Computed values

crystal  space group  case  functional  remark  calculated smallest direct gap [eV]  experimental value
SnPb5Te6  C2/m  (100) biaxial strain, ε = +2.25%  HSE06 hybrid DFT  -  0.826  -
MgB2C2  Pnnm  -  HSE06 hybrid DFT  -  2.618  -
barium hexafluorostannate  R-3m  ε_[11-20] = +1%, uniaxial  DFT (PBEsol)  -  5.036  -
Y2Sc2AlN5  R3m  +2% uniaxial strain along [1-100]  evGW0@r2SCAN  -  1.791  -
Al4Ga2P3Sb3  P3m1  -  HISS  -  0.553  -
YSH  P63/mmc  -  SCAN+rVV10  -  2.503  -
tricalcium tungstate  C2/m  ε_[100] = -1.5%, uniaxial  DFT (PBEsol)  -  3.162  -
MgZn3S2Se2  Amm2  -  DD-RSH-CAM  -  3.548  -
Sr4As2ClBr  P2/m  +2% biaxial strain in the (100) plane  DFT (PBEsol)  -  1.310  -
Cd2CaCs2S4  C2/m  with the lattice vectors of Cs2CaCd2Se4  B1WC  -  2.778  -
lithium azide  C2/m  -  mBJ  -  5.168  -
germanium(IV) selenide  P6_3mc  (0001) biaxial strain, ε = -1.5%  HISS  doubtful  0.876  unstrained GeSe2 (P21/c): band gap 2.5 eV (crystalline)